ferroelectric orthorhombic HfO2, nitrogen–tantalum complex (N(O)–Ta(Hf)), most stable configuration of each charge state by DD-r²SCAN (remark: not checked against measurements) => relaxation volume (charge -1, Fermi level at the valence band top) 1.9 Å³, relaxation volume (charge -1, Fermi level at the conduction band bottom) 0.1 Å³
diamond-cubic Ge, substitutional technetium impurity, most stable configuration of each charge state by HSE06 hybrid DFT => relaxation volume (charge 0) -0.5 Å³, slope of the formation energy with tensile biaxial strain in the (001) plane (charge 0, minimum over orientations) -2 meV/%, slope of the formation energy with tensile biaxial strain in the (001) plane (charge 0, maximum over orientations) 13 meV/%, slope of the formation energy with tensile strain under uniaxial stress along [110] (charge 0, minimum over orientations) -1 meV/%, slope of the formation energy with tensile strain under uniaxial stress along [110] (charge 0, maximum over orientations) 6 meV/%
diamond cubic Si [Fd-3m], platinum–zinc complex (Pt(Si)–Zn(Si)), most stable configuration of each charge state by r2SCAN meta-GGA => relaxation volume (charge -1, Fermi level at the valence band top) -0.2 Å³, relaxation volume (charge -1, Fermi level at the conduction band bottom) 2.6 Å³, slope of the formation energy with tensile biaxial strain in the (001) plane (charge -1, Fermi level at the valence band top, minimum over orientations) -34 meV/%, slope of the formation energy with tensile biaxial strain in the (001) plane (charge -1, Fermi level at the valence band top, maximum over orientations) 19 meV/%, slope of the formation energy with tensile strain under uniaxial stress along [110] (charge -1, Fermi level at the valence band top, minimum over orientations) -71 meV/%, slope of the formation energy with tensile strain under uniaxial stress along [110] (charge -1, Fermi level at the valence band top, maximum over orientations) 40 meV/%
Si2N2O [Cmc21], Al on Si's site next to O on N's site, in its lowest form at each charge by r2SCAN meta-GGA (remark: not checked against measurements) => relaxation volume (charge 0) 3.1 Å³, slope of the formation energy with tensile biaxial strain in the (001) plane (charge 0) -54 meV/%, slope of the formation energy with tensile strain under uniaxial stress along [100] (charge 0) -39 meV/%
alpha-GaN, lithium–manganese complex (Li(Ga)–Mn(Ga)), most stable configuration of each charge state by DD-r²SCAN (remark: not checked against measurements) => relaxation volume (charge 0) -0.9 Å³, slope of the formation energy with tensile biaxial strain in the (001) plane (charge 0) 1 meV/%, slope of the formation energy with tensile strain under uniaxial stress along [100] (charge 0, minimum over orientations) -2 meV/%, slope of the formation energy with tensile strain under uniaxial stress along [100] (charge 0, maximum over orientations) 5 meV/%
4H-SiC [P63mc], fluorine–magnesium complex (F(C)–Mg(Si)), most stable configuration of each charge state by DD-r²SCAN (remark: not checked against measurements) => relaxation volume (charge +1, Fermi level at the valence band top) 8.9 Å³, relaxation volume (charge +1, Fermi level at the conduction band bottom) 9.4 Å³, slope of the formation energy with tensile biaxial strain in the (001) plane (charge +1, Fermi level at the valence band top) -263 meV/%, slope of the formation energy with tensile strain under uniaxial stress along [100] (charge +1, Fermi level at the valence band top, minimum over orientations) -137 meV/%, slope of the formation energy with tensile strain under uniaxial stress along [100] (charge +1, Fermi level at the valence band top, maximum over orientations) -86 meV/%
cubic Y2O3, germanium–nitrogen complex (Ge(Y)–N(O)), most stable configuration of each charge state by DD-r²SCAN (remark: not checked against measurements) => relaxation volume (charge 0) -9.6 Å³, slope of the formation energy with tensile biaxial strain in the (001) plane (charge 0, minimum over orientations) 57 meV/%, slope of the formation energy with tensile biaxial strain in the (001) plane (charge 0, maximum over orientations) 115 meV/%, slope of the formation energy with tensile strain under uniaxial stress along [110] (charge 0, minimum over orientations) -4 meV/%, slope of the formation energy with tensile strain under uniaxial stress along [110] (charge 0, maximum over orientations) 50 meV/%
alpha-BeO, zinc–vacancy complex (Zn(Be)–Vac(Be)), lowest-energy structure on the migration pathway by GGA-PBEsol (remark: a rival form or path lies close; not checked against measurements) => relaxation volume (charge -2, Fermi level at the valence band top) 13.3 Å³, relaxation volume (charge -2, Fermi level at the conduction band bottom) -2.1 Å³
hexagonal La2O3 [P-3m1], bromine interstitial, lowest-energy structure on the migration pathway by r2SCAN meta-GGA (remark: not checked against measurements) => relaxation volume (charge +1, Fermi level at the valence band top) 37.6 Å³, relaxation volume (charge +1, Fermi level at the conduction band bottom) 37.9 Å³
sapphire (Al2O3), fluorine–zinc complex (F(O)–Zn(Al)), most stable configuration of each charge state by HSE06 hybrid DFT (remark: not checked against measurements) => relaxation volume (charge -2, Fermi level at the valence band top) 12.3 Å³, relaxation volume (charge -2, Fermi level at the conduction band bottom) -4.2 Å³, slope of the formation energy with tensile biaxial strain in the (001) plane (charge -2, Fermi level at the valence band top) -509 meV/%, slope of the formation energy with tensile strain under uniaxial stress along [100] (charge -2, Fermi level at the valence band top, minimum over orientations) -224 meV/%, slope of the formation energy with tensile strain under uniaxial stress along [100] (charge -2, Fermi level at the valence band top, maximum over orientations) -153 meV/%
monoclinic Ga2O3, calcium–gallium complex (Ca(Ga)–Ga(i)), most stable configuration of each charge state by DD-r²SCAN (remark: not checked against measurements) => relaxation volume (charge 0) 31.2 Å³, slope of the formation energy with tensile biaxial strain in the (001) plane (charge 0) -556 meV/%, slope of the formation energy with tensile strain under uniaxial stress along [100] (charge 0) -167 meV/%
baddeleyite (ZrO2), calcium–germanium complex (Ca(Zr)–Ge(Zr)), most stable configuration of each charge state by HSE06 hybrid DFT (remark: the pair may not be bound; not checked against measurements) => relaxation volume (charge -4, Fermi level at the valence band top) 17.4 Å³, relaxation volume (charge -4, Fermi level at the conduction band bottom) 19.7 Å³, slope of the formation energy with tensile biaxial strain in the (001) plane (charge -4, Fermi level at the valence band top) -447 meV/%, slope of the formation energy with tensile strain under uniaxial stress along [100] (charge -4, Fermi level at the valence band top) -242 meV/%
MgO [Fm-3m], B on Mg's site next to Li on Mg's site, in its lowest form at each charge by r2SCAN meta-GGA (remark: not checked against measurements) => relaxation volume (charge 0) 0.4 Å³, slope of the formation energy with tensile biaxial strain in the (001) plane (charge 0, minimum over orientations) -17 meV/%, slope of the formation energy with tensile biaxial strain in the (001) plane (charge 0, maximum over orientations) 18 meV/%, slope of the formation energy with tensile strain under uniaxial stress along [110] (charge 0, minimum over orientations) -32 meV/%, slope of the formation energy with tensile strain under uniaxial stress along [110] (charge 0, maximum over orientations) 39 meV/%
bixbyite In2O3 [Ia-3], Zr on In's site next to interstitial F, in its lowest form at each charge by r2SCAN meta-GGA (remark: not checked against measurements) => relaxation volume (charge 0) 5.2 Å³, slope of the formation energy with tensile biaxial strain in the (001) plane (charge 0, minimum over orientations) -59 meV/%, slope of the formation energy with tensile biaxial strain in the (001) plane (charge 0, maximum over orientations) -50 meV/%, slope of the formation energy with tensile strain under uniaxial stress along [110] (charge 0, minimum over orientations) -39 meV/%, slope of the formation energy with tensile strain under uniaxial stress along [110] (charge 0, maximum over orientations) 0 meV/%
beta-Si3N4 [P63/m], aluminum–silicon complex (Al(Si)–Si(N)), most stable configuration of each charge state by r2SCAN meta-GGA (remark: not checked against measurements) => relaxation volume (charge +2, Fermi level at the valence band top) 9.7 Å³, relaxation volume (charge +2, Fermi level at the conduction band bottom) 14.4 Å³, slope of the formation energy with tensile biaxial strain in the (001) plane (charge +2, Fermi level at the valence band top) -375 meV/%, slope of the formation energy with tensile strain under uniaxial stress along [100] (charge +2, Fermi level at the valence band top, minimum over orientations) -255 meV/%, slope of the formation energy with tensile strain under uniaxial stress along [100] (charge +2, Fermi level at the valence band top, maximum over orientations) 85 meV/%
ZnTe [F-43m], tellurium vacancy defect, most stable configuration of each charge state by DD-r²SCAN (remark: not checked against measurements) => relaxation volume (charge +2, Fermi level at the valence band top) 30.3 Å³, relaxation volume (charge +2, Fermi level at the conduction band bottom) 64.1 Å³, slope of the formation energy with tensile biaxial strain in the (001) plane (charge +2, Fermi level at the valence band top) -88 meV/%, slope of the formation energy with tensile strain under uniaxial stress along [110] (charge +2, Fermi level at the valence band top) -43 meV/%
cubic CaF2, yttrium–vacancy complex (Y(Ca)–Vac(F)), most stable configuration of each charge state by HSE06 hybrid DFT (remark: not checked against measurements) => relaxation volume (charge 0) 2.8 Å³, slope of the formation energy with tensile biaxial strain in the (001) plane (charge 0) -22 meV/%, slope of the formation energy with tensile strain under uniaxial stress along [110] (charge 0, minimum over orientations) -10 meV/%, slope of the formation energy with tensile strain under uniaxial stress along [110] (charge 0, maximum over orientations) -2 meV/%
wurtzite AlN [P63mc], boron–yttrium complex (B(Al)–Y(Al)), most stable configuration of each charge state by r2SCAN meta-GGA (remark: not checked against measurements) => relaxation volume (charge +1, Fermi level at the valence band top) 8.4 Å³, relaxation volume (charge +1, Fermi level at the conduction band bottom) 15.1 Å³, slope of the formation energy with tensile biaxial strain in the (001) plane (charge +1, Fermi level at the valence band top) -140 meV/%, slope of the formation energy with tensile strain under uniaxial stress along [100] (charge +1, Fermi level at the valence band top, minimum over orientations) -92 meV/%, slope of the formation energy with tensile strain under uniaxial stress along [100] (charge +1, Fermi level at the valence band top, maximum over orientations) 34 meV/%
BN [F-43m], silicon–vacancy complex (Si(B)–Vac(N)), most stable configuration of each charge state by DD-r²SCAN (remark: not checked against measurements) => relaxation volume (charge +1, Fermi level at the valence band top) 3.7 Å³, relaxation volume (charge +1, Fermi level at the conduction band bottom) 4.3 Å³, slope of the formation energy with tensile biaxial strain in the (001) plane (charge +1, Fermi level at the valence band top, minimum over orientations) -214 meV/%, slope of the formation energy with tensile biaxial strain in the (001) plane (charge +1, Fermi level at the valence band top, maximum over orientations) -118 meV/%, slope of the formation energy with tensile strain under uniaxial stress along [110] (charge +1, Fermi level at the valence band top, minimum over orientations) -187 meV/%, slope of the formation energy with tensile strain under uniaxial stress along [110] (charge +1, Fermi level at the valence band top, maximum over orientations) 19 meV/%
HfAl [Cmcm], nitrogen–vacancy complex (N(i)–Vac(Hf)) by r2SCAN meta-GGA (remark: only metastable, as the same atoms are lower as a pair) => relaxation volume (192-site supercell) -2.1 Å³, distance from the defect atom to the nearest Al atom 1.99 Å, distance from the N defect atom to the center of the vacant site 2.36 Å
TiSi2 [Fddd], S on Si's site near Si on Ti's site, lattice parameters ordered a < b < c by r2SCAN meta-GGA => relaxation volume (192-site supercell) 3.0 Å³, distance from the defect atom to the nearest Ti atom 2.41 Å, Bader charge of the S defect atom -1.10 e
hafnon (HfSiO4), silicon–hydrogen complex (Si(Hf)–H(i)), most stable configuration of each charge state by DD-r²SCAN (remark: not checked against measurements) => relaxation volume (charge +2, Fermi level at the valence band top) -3.9 Å³, relaxation volume (charge +2, Fermi level at the conduction band bottom) 3.9 Å³
cubic GaAs, copper–gallium complex (Cu(Ga)–Ga(As)), most stable configuration of each charge state by HSEsol => relaxation volume (charge -2, Fermi level at the valence band top) 0.2 Å³, relaxation volume (charge -2, Fermi level at the conduction band bottom) -35.1 Å³, slope of the formation energy with tensile biaxial strain in the (001) plane (charge -2, Fermi level at the valence band top) -1 meV/%, slope of the formation energy with tensile strain under uniaxial stress along [110] (charge -2, Fermi level at the valence band top, minimum over orientations) -47 meV/%, slope of the formation energy with tensile strain under uniaxial stress along [110] (charge -2, Fermi level at the valence band top, maximum over orientations) 46 meV/%
ordered Hf0.5Zr0.5O2 [Pc], aluminum–yttrium complex (Al(Zr)–Y(Zr)), ordered alloy, lowest-energy configuration for each charge state by DD-r²SCAN (remark: not checked against measurements) => relaxation volume (charge 0) 5.8 Å³, slope of the formation energy with tensile biaxial strain in the (001) plane (charge 0) -61 meV/%, slope of the formation energy with tensile strain under uniaxial stress along [100] (charge 0) -7 meV/%